{"formula": "Sc2Co3Si", "sg": "#194", "xc": "DFT-r2SCAN", "average interband ε_2 from 800 to 2500 nm": 39.7, "⟨σ_abs⟩/V over the 700–1350 nm band for a small sphere in H₂O [μm² per μm³]": 3.9, "⟨σ_abs⟩/V over the 400–700 nm band for a small sphere in H₂O [μm² per μm³]": 13.3}